Simulation summary

Compound  Case  Theory  Remark  Result
bare Ge(100) in the p(2×2) buckled-dimer reconstruction  surface Ge atom (bonded to 3 Ge, and to I of the adsorbate; 0.7 Å below the adsorbate-free surface's top heavy atom; one of 4 alike) beside reacted SiI4 (split into I2Si (on Ge) and 2 × I (on Ge)), 0.78 nm⁻² coverage  r2SCAN ΔSCF on r2SCAN+rVV10 geometries  its lab check passed, but had no case like this; a 3p hole stands in for the 3d one; other products may be lower  core-level Ge 3d5/2 binding energy (from the vacuum level of the adsorbate-free surface, calibrated to one measured line) 34.04 eV; core-level Ge 3d5/2 binding-energy shift (relative to the substrate's own line) 0.24 eV; initial-state part of the Ge 3d5/2 shift (relative to the substrate's own line) 0.24 eV; final-state (screening) part of the Ge 3d5/2 shift (relative to the substrate's own line) 0.00 eV
one Ta atom on free-standing pristine monolayer h-BN, at 2% biaxial tension  where it lands  r2SCAN+rVV10  this method missed its lab check  distance from the sheet's mid-plane 1.90 Å
As dangling bond backed by one each of As, Ga and In, with a NH2 group added, near the interface of Al2O3 on As-terminated In0.5Ga0.5As(001)  1.3 Å from interface 2 on the In0.5Ga0.5As side, bottom As-terminated In0.5Ga0.5As(001) surface in contact with Al2O3  HSE06  one site in one model; the passivant also bonds to other atoms; the defect moves or rebonds away from this site; its depth differs with its charge  net spin moment (charge state -2) 0.00 μB
oxidation of GeH3-H at its Ge-H bond by NH3-containing aqueous H2O2  1 mol dm⁻³ preassociated etchant, 3 further water molecules treated explicitly, oxidation in one elementary step  ωB97M-V/SMD//B3LYP-D4  this method missed its lab check  electronic energy of the reactant complex relative to the separated reactants -17.5 kJ/mol; electronic energy of the product complex relative to the separated reactants -383.9 kJ/mol
hydroxylated m-HfO2(-111) with 2.3 terminal and 2.3 bridging OH groups per nm²  band of the bend of OH bonded to two Hf (the lower in wavenumber of 2 such; 3 modes per cell) at the reacting site before the step O-H* + TaCl5 → O-TaCl4* + HCl, A_cell = 1.3 nm²  PBEsol  such values missed their lab check in r2SCAN+rVV10  harmonic wavenumber (intensity-weighted mean) 1012 cm-1
the reaction Zr(MeCp)2(CH3)* → Zr(MeCp)(CH3)* + (MeCp)* on Al-terminated D023-ZrAl3(110)  -  RPBE//rev-vdW-DF2  this method puts whole depositions too far uphill  reaction energy (each species adsorbed separately) -0.44 eV
HF + Sc(OH)2(OScCl2(H2O))(H2O) = ScFCl2(H2O) + Sc(OH)3(H2O) (aqueous, left to right)  non-ionized species at 1 mol·L⁻¹ in pure water, solvent not modeled explicitly  ωB97M-V/C-PCM//B3LYP-D4  checked against only a few measurements  Gibbs energy of reaction at 25 °C -9.8 kJ/mol
RuCl2(CO)3 + Al(CH3)3 → Ru(CH3)Cl(CO)3 + Al(CH3)2Cl ligand-exchange transition state in the gas phase  S = 0 pathway, step 2 of 2  ωB97X-V  -  Al-Cl distance (bond that the reaction forms) 2.13 Å; Al-Cl Mayer bond order (bond that the reaction forms) 1.09
aqueous-phase Ge–O bond scission by HF + H3O⁺ in the SiGe model cluster Ge(SiH3)3-OH  microsolvated by 3 additional H2O, c(preassociated etchant) = 1 mol/L, associative path  B3LYP-D4/C-PCM  this method missed its lab check; rough, as its top isn't a saddle  Gibbs energy rise at 25 °C (between the two points that set ωB97M-V's barrier) 32.4 kJ/mol
gaseous InCl(OtBu)  name: (tert-butoxo)chloroindium  binary-encounter-Bethe (BEB) theory on G0W0 levels//ωB97X-D3(BJ)  not checked against measurements  electron energy at the peak of the ionization cross section 75 eV
clean p(2×2)-reconstructed Si0.5Ge0.5(100) surface with asymmetric dimers  F atom (in F3S; bonded to S; F-S 1.60 Å) of reacted SF6 (split into F3S (on Ge), F (on Ge) and 2 × F (on Si)), 0.82 nm⁻² coverage  r2SCAN on r2SCAN+rVV10 geometries  one random arrangement of the alloy; other products may be lower  Bader charge of F (ground state) -0.66 e
hydroxylated (0001) slab of hexagonal La2O3 (OH coverage: 10.0 nm⁻²)  F atom (bonded to Mo, and to 2 La of the surface) of intact adsorbed MoF6, 0.83 nm⁻² coverage  r2SCAN ΔSCF on r2SCAN+rVV10 geometries  not checked against measurements; one of several forms of this termination; the surface is metastable, as it has a lower form; a bond of the surface opens  initial-state part of the F 1s shift (relative to F bonded to Mo in gaseous MoF6) -3.77 eV
non-crystalline In–Ga–Zn oxide with [In]:[Ga]:[Zn] = 3:1:2  O atom (bonded to 2 In and 2 Zn; to 3 In and 1 Zn without the defect; 2.24 Å from the defect) at interstitial H (charge -1; as H on metal; nearest metals Zn at 1.7 Å, In at 1.8 Å, In at 2.8 Å, In at 2.8 Å and Ga at 3.4 Å)  LAK on r2SCAN geometries  such values missed their lab check; a learned potential made the glass; usually not the lowest form at this charge; the sign means little, as η is near 1  quadrupole coupling C_Q of ¹⁷O -1.87 MHz
H2O2(ads) → 2 OH(ads) on Mo(110) with 8.9 preadsorbed Cl atoms per nm²  lateral cell area: 1.12 nm²  harmonic transition-state theory on rev-vdW-DF2  this method missed its lab check on clean surfaces' barriers; an adsorbed state may be short-lived; only a state on top of the layer, and a chemisorbed one may have been missed; the barrier may be too high, as the path starts above the reactants' lowest state; the layer rearranges into a higher form than its reference, and a lower one may exist; the saddle is mainly another motion than the bond's breaking  log10 of the forward rate constant in s⁻¹ (200 °C) 1.4; log10 of the forward rate constant in s⁻¹ (300 °C) 3.1; log10 of the forward rate constant in s⁻¹ (400 °C) 4.3
non-crystalline In–Ga–Zn oxide with [In]:[Ga]:[Zn] = 3:2:1  O atom (bonded to 3 In; to 2 In and 1 Ga without the defect; 2.26 Å from the defect) at interstitial H (charge -1; as H on metal; nearest metals Ga at 1.5 Å, In at 2.3 Å, Ga at 3.4 Å, Ga at 3.7 Å and Zn at 3.8 Å)  r²SCAN  not checked against measurements; a learned potential made the glass; usually not the lowest form at this charge; includes a lasting rearrangement of the glass; without the cell's charged background, about 0.2 eV higher per unit of positive charge; with the core hole its sign may differ  initial-state O 1s binding-energy shift (relative to its element's mean in the defect-free film) -0.54 eV; initial-state O 1s binding-energy shift (relative to the same atom without the defect) -0.57 eV
reactant complex of the gas-phase ligand exchange SiF4 + Si(CH3)3(N(CH3)2) → SiF3N(CH3)2 + SiF(CH3)3  2S+1 = 1  ωB97M-V//ωB97X-D3(BJ)  not checked against measurements  enthalpy at 298 K relative to the separated reactants -35.2 kJ/mol
otherwise clean InP(110) surface  reaction C2H5* + H* → C2H6(g) (recombinative desorption) at two bonded surface atoms (In-C2H5 and P-H), lateral cell area of 1.47 nm²  transition-state theory on HSE06-D3(BJ)//r2SCAN+rVV10  r2SCAN+rVV10 missed its lab check on barriers; a higher saddle may lie on the way  log10 of the rate constant of crossing the barrier in s⁻¹ (400 °C) 0.2; log10 of the rate constant of crossing the barrier in s⁻¹ (550 °C) 2.5; log10 of the rate constant of crossing the barrier in s⁻¹ (700 °C) 4.2
theta-Al2O3  fluorine substitutional on oxygen complexed with hydrogen in an interstitial position, charge -1, spin 1/2, on the O site with 3 Al at a mean 1.83 Å, about C1 symmetry, nucleus: F with 3 Al at 1.88 to 2.02 Å and 1 H at 2.05 Å, part of the defect, 1.93 Å from the atom with the most spin  r2SCAN on HSE06 geometries  this charge is never the stable one; in a test radical the isotropic part was over 25% off the all-electron value  isotropic ¹⁹F hyperfine coupling a 840 MHz; axial ¹⁹F hyperfine coupling b (A∥ = a + 2b) 50.7 MHz
InGaZnO4 quenched into the amorphous state at 270 K ps⁻¹  metal atom (of those within 4 Å) whose 1s level changes most at interstitial H (charge +1)  LAK on r2SCAN geometries  such values missed their lab check; a learned potential made the glass; some sites include a lasting rearrangement of the glass  size of the quadrupole coupling C_Q of ⁶⁷Zn (mean over 13 sites where that is Zn) 34.0 MHz; size of the quadrupole coupling C_Q of ⁶⁷Zn (lowest of 13 sites where that is Zn) 16.5 MHz; size of the quadrupole coupling C_Q of ⁶⁷Zn (highest of 13 sites where that is Zn) 52.8 MHz; scatter (1σ) of the size of the quadrupole coupling C_Q of ⁶⁷Zn (over 13 sites where that is Zn) 12.3 MHz; size of the quadrupole coupling C_Q of ⁶⁷Zn (mean over the 8 sites where it's bonded to 4 O) 28.6 MHz
(10-10) facet of LaCl3  reaction La* + Cl* + CH3SH(g) → La(SCH3)* + HCl(g) at a top La atom (originally bonded to 8 Cl), A = 1.96 nm² per surface cell  ωB97M-V//r2SCAN+rVV10  not checked against measurements  reaction energy of the ligand's uptake 0.45 eV
hydroxylated anatase TiO2(001) surface (4.7 terminal OH/nm²)  C atom (in C7H11NTi; bonded to 3 H and N; one of 2 alike) of the adsorbed product of the step O-H* + O-Ti(C5H5)(NMe2)2* → (O)2Ti(C5H5)(NMe2)* + HNMe2 (earlier: TiCp(NMe2)3 binds at O-H and loses NMe2 as HNMe2), 0.78 nm⁻² coverage  HSE06 ΔSCF on r2SCAN+rVV10 geometries  not checked against measurements; the real surface's full reconstruction is left out; the product may have lower forms  core-level C 1s binding-energy shift (relative to C bonded to 3 H and N in gaseous TiCp(NMe2)3) -0.03 eV
O vacancy plus F close to the interface between monoclinic-phase HfO2(001) and amorphous SiO2  within monoclinic HfO2, 0.5 Å away from interface no. 2  HSE06  one site in one model; includes a wider rearrangement of the stack; not checked against measurements  binding energy (positive if bound) relative to a free F atom (charge +1 before and after) 6.31 eV; binding energy (positive if bound) relative to a free F atom (charge -1 before and after) 6.95 eV; binding energy (positive if bound) relative to a free F atom (charge -2 before and after) 7.34 eV; binding energy (positive if bound) relative to a free F atom (Fermi level at the VBM of monoclinic HfO2) 3.11 eV; binding energy (positive if bound) relative to a free F atom (Fermi level at mid-gap of monoclinic HfO2) 5.95 eV; binding energy (positive if bound) relative to a free F atom (Fermi level at the CBM of monoclinic HfO2) 7.28 eV
Rh(111)/Si-terminated 3C-SiC(111) coincidence interface containing Ta  solute replacing Rh, d = 1.0 Å from the interface plane, solute density 1/0.75 nm⁻², coincidence cell 4:3, twist 30°, ε(SiC) = 0.7%, 0.7%  r²SCAN  not checked against measurements; an idealized interface, with no sites tried inside the SiC  segregation energy from a substitutional site in bulk Rh (negative if bound) 0.12 eV
bare Rh(111) substrate  ordered monolayer of the alcohol C10H5F17O (R-OH → RO* + ½ H2, R = 1H,1H,2H,2H-perfluorodecyl), 2.3 molecules per square nanometre, with 1 in the computational cell  optB88-vdW on rev-vdW-DF2 geometries  this kind of calculation missed its lab check; such changes were mostly too negative; noisy by about 0.05 eV  change in work function on coating -0.05 eV
gaseous B(SiCl3)Cl2  name: dichloro(trichlorosilyl)borane  binary-encounter-Bethe (BEB) theory on G0W0 levels//ωB97X-D3(BJ)  not checked against measurements  electron-impact ionization rate coefficient (Maxwellian electrons, kT = 2 eV) 3.1e-16 m³/s; electron-impact ionization rate coefficient (Maxwellian electrons, kT = 3 eV) 3.3e-15 m³/s; electron-impact ionization rate coefficient (Maxwellian electrons, kT = 5 eV) 2.5e-14 m³/s; electron-impact ionization rate coefficient (Maxwellian electrons, kT = 10 eV) 1.4e-13 m³/s
β-Si3N4(0001) with surface densities of 6.0 nm⁻² for OH and 6.0 nm⁻² for NH  band of the N-H stretch of hydrogen-bonded NH bonded to two Si (one mode per cell) at the reacting site after the step O-H* + Hf(NMe2)4 → O-Hf(NMe2)3* + HNMe2, A_cell = 1.5 nm²  rev-vdW-DF2  the product may have lower forms  mean length of the stretching bonds 1.023 Å
non-crystalline In–Ga–Zn oxide with [In]:[Ga]:[Zn] = 2:3:1  H atom (neighbours Ga at 1.89 Å (which has 4 O), Ga at 1.97 Å (4 O), In at 1.99 Å (5 O); nearest O at 2.42 and 2.46 Å) at interstitial H (charge -1; as H on metal; nearest metals Ga at 1.9 Å, Ga at 2.0 Å, In at 2.0 Å, Zn at 2.6 Å and In at 3.3 Å)  HSE06 on r2SCAN geometries  such values missed their lab check, which had only other elements; a learned potential made the glass; usually not the lowest form at this charge  quadrupole coupling C_Q of ²H -0.038 MHz; field-gradient asymmetry η 0.68
SiO2 on Si0.5Ge0.5(001) coherently strained to Si  Si dangling bond (backed by two Si and one Ge, a centre of the Pb family) near the interface, 0.9 Å into the Si0.5Ge0.5 from interface 1, total charge 0, reaction: Si-H + H2O → Si-OH + H2  r2SCAN+rVV10  one path at one site in one model; the reactants have a lower arrangement; not checked against measurements  forward barrier 1.38 eV; reaction energy (final less initial state) -0.46 eV
reaction Al(iPr-amd)(C2H5)2* → Al(iPr-amd)(C2H5)* + C2H5* on Al-terminated Ni2Al3(10-11)  iPr-amd: N,N'-diisopropylacetamidinate  RPBE//rev-vdW-DF2  this method puts whole depositions too far uphill  reaction energy (each species adsorbed separately) -1.21 eV
H atom transfer from adsorbed CH3CH(CH3)NC(CH3)NC(CH3)CH3 to the Al-terminated NiAl(100) surface, leaving CH3CH(CH2)NC(CH3)NC(CH3)CH3*  -  optB88-vdW//rev-vdW-DF2  the same calculation in rev-vdW-DF2 missed its lab check  activation barrier from the adsorbed reactant 1.18 eV; energy of the transition state relative to the gas-phase reactant -2.52 eV
antiparallel bilayer of CdI2-type ZnBr2 on SnS2 sliding from AbC AcB to AbC BaC stacking  sites labeled bottom to top, uppercase for anions and lowercase for cations, strained to the same lattice parameter  r2SCAN+rVV10  not checked against measurements  lattice constant 3.681 Å; biaxial strain of the SnS2 layer 0.70 %; biaxial strain of the CdI2-type ZnBr2 layer -1.16 %; change in the electrostatic potential step (vacuum above minus below) -7.8 mV; switchable 2D polarization (half the magnitude of the change in the vertical dipole per area) 0.035 pC/m; interlayer binding energy (in AbC AcB stacking) 13.92 meV/Å²
elementary step AlH(CH3)2* → Al(CH3)2* + H* on Al3Sc(111) (Al/Sc termination, Cl precoverage 8.6 nm⁻²)  lateral cell area: 1.16 nm²  r2SCAN+rVV10//rev-vdW-DF2  the same calculation in rev-vdW-DF2 missed its lab check on clean surfaces' barriers; the saddle has no imaginary mode on a rigid slab; the layer rearranges into a higher form than its reference, and a lower one may exist; it binds differently on the clean surface  energy of the transition state less that on the clean surface, both relative to the gas 0.44 eV